Computed values

Crystal, Symmetry, Functional, Result
Ba2IrH5, I4mm, SOGGA, stiffness matrix element C13 25.70 GPa; stiffness matrix element C33 73.81 GPa; stiffness matrix element C44 15.38 GPa; ν_VRH 0.299; polycrystalline longitudinal sound velocity 3.180 km/s; polycrystalline shear wave velocity 1.703 km/s
TaVMoRu, P4mm, HSE06 hybrid DFT, stiffness matrix element C13 146.6 GPa; stiffness matrix element C33 505.2 GPa; stiffness matrix element C44 100.8 GPa; ν_VRH 0.292; polycrystalline longitudinal sound velocity 6.032 km/s; polycrystalline shear wave velocity 3.268 km/s
SnBi4S7, P-3m1, rVV10, stiffness matrix element C13 24.97 GPa; stiffness matrix element C33 45.87 GPa; stiffness matrix element C44 23.53 GPa; ν_VRH 0.257
GaAlSe2, P-6m2, rVV10, stiffness matrix element C13 12.24 GPa; stiffness matrix element C33 38.27 GPa; stiffness matrix element C44 9.24 GPa; ν_VRH 0.262